Computed values

Task: estimate the PBEsol result for monoclinic Fe2S3 [P2_1/m] (remark: without LO-TO splitting).
Answer: highest-frequency Γ mode without LO–TO splitting 421 cm-1